Calculated properties

Pt7Ag4 (C2/m), (001) surface, 13.4 Å film; GGA-PBEsol; D(E) averaged from about 0.2 eV below to about 0.2 eV above EF: 0.869 states/eV per atom
YPdBi2 (P4/nmm), (100) surface, 6.9 Å film; GGA-PBEsol (remark: doubtful); D(E) averaged from about 0.2 eV below to about 0.2 eV above EF: 0.703 states/eV per atom
intermetallic Sc5Cu4Al, (101) thin film, around 13 Å thick, {510} surface in the parent cubic setting; GGA-PBEsol; D(E) averaged from about 0.2 eV below to about 0.2 eV above EF: 0.835 states/eV per atom
intermetallic MnFeCoPd (P4mm); GGA-PBEsol; D(E) averaged from about 0.2 eV below to about 0.2 eV above EF: 1.233 states/eV per atom; average Fermi velocity: 2.055 10⁵ m/s; spin polarization near the Fermi level: 36.17 %; G_Hill: 77.89 GPa; Young's modulus (Voigt–Reuss–Hill average): 205.9 GPa; elastic constant C11: 303.0 GPa